Simulation summary

LaOsAs2 (Pmma); DFT (r2SCAN); net magnetic moment 0.0 μB per atom
Ca3Cu2O4F2 (I4/mmm); DFT (r2SCAN); net magnetic moment 0.0 μB per atom
rhombohedral AlO₈S₂Tl (R3̄m); DFT (r2SCAN); net magnetic moment 0.0 μB per atom
orthorhombic Cl₃KMn (Pnma); DFT (PBE); net magnetic moment 0.0 μB per atom
tetragonal Al₄B₁₂La₃ (P4/mmm); DFT (PBE); net magnetic moment 0.0 μB per atom
orthorhombic O₁₁Sr₃Tc₂Ti₂ (Cmm2); r2SCAN+U; net magnetic moment 0.0 μB per atom
tetragonal F₅LiV₂ (I4₁/amd); r2SCAN+U; net magnetic moment 0.0 μB per atom
γ-Bi₂MoO₆; r2SCANh; net magnetic moment 0.0 μB per atom
tetragonal AgBiOTe (P4/nmm); r2SCAN+rVV10; net magnetic moment 0.0 μB per atom
A15 GeV₃; DFT (PBE); net magnetic moment 0.0 μB per atom
MgMnSi2O6 (C2); r2SCAN+U; net magnetic moment 0.0 μB per atom
Ba2Ca3AuBi3 (P63/mcm); DFT (PBE); net magnetic moment 0.0 μB per atom